Simulation summary

1. Ag6GeO4(SeO4) in I41/amd: r2SCAN L* value 52, a* coordinate in CIELAB color space -1, colour coordinate b* -1, chroma in the CIE L*a*b* colour space 1
2. Ba1 F6 Mg1 in #12: r2SCAN pressure coefficient of the band gap dE_g/dP -37.7 meV/GPa, calculated band gap volume deformation potential 2.05 eV, calculated logarithmic volume derivative of the minimum direct bandgap 0.65 eV, logarithmic volume derivative of the magnetic moment 0.03, bulk modulus B 54.4 GPa
3. Sb3 Sn8 in #166: r2SCAN+rVV10 average Sn Bader charge 0.14 e, average Sb Bader charge -0.37 e
4. F8 Mo1 Na2 in #1: r2SCAN average Na Bader charge 0.92 e, average Mo Bader charge 3.23 e, average F Bader charge -0.63 e